Calculated properties

Ta self-diffusion along the Σ3 (111)[1-10] symmetric tilt grain boundary in bcc Ta by DFT (PBEsol) (remark: the same calculation in r2SCAN missed its lab check; may depend on the cell's width) -> formation energy of the Ta self-interstitial 1.04 eV